Computed values

According to r2SCAN+rVV10, AlSi6C7H (space group P-3m1, #164) has a cell volume per atom of 10 Å^3/atom. According to HSE06 hybrid DFT, Cu1 Li1 O2 (space group R-3m, #166) has a computed bandgap of 2.4 eV. At the HSE06, of the electrons alone, at long wavelengths level, calcium ferrite-type CaAl2O4 (space group Pnma) shows a refractive index anisotropy (Δn) of 0.010 and an index of refraction of 1.805. When CaAl2O4 (P21/c) is measured, the size of the birefringence is 0.02 (single crystal, at 589 nm) and the refractive index is 1.643 (at 589 nm, single value). According to r2SCAN meta-GGA, rock-salt NaF (space group Fm-3m) has a shear modulus of 35 GPa and a Young's modulus of 87 GPa. In experiments on it, the shear modulus is 30.7 GPa and the Young's modulus is 79.01 GPa (single crystal). According to r2SCAN meta-GGA, the (110) surface of Be2BPN4 (space group C2221) has an E_surf of 0.8 J m-2. According to r2SCAN meta-GGA, Al1 B1 Mg2 O5 (space group Pbam, #55) has a shear modulus of 102 GPa and a Young's modulus of 259 GPa. At the r2SCAN+rVV10 level, Bi1 F13 O3 Zn7 (space group P21/m, #11) shows a total magnetic moment per atom of 0.0 μ_B/atom. At the r2SCAN meta-GGA level, indium phosphide (110) shows a r2SCAN E_ads(CH4, molecular) of -0.11 eV.